Simulation summary

D019 Fe3Ge was studied in r²SCAN, where its incompressibility equals 143 GPa.
In the lab, LiCl (Fm-3m) shows a band gap of 9.5 eV (NaCl structure, approximate value). Within HSE, B1 LiCl is found to have a theoretical band gap of 7.8 eV.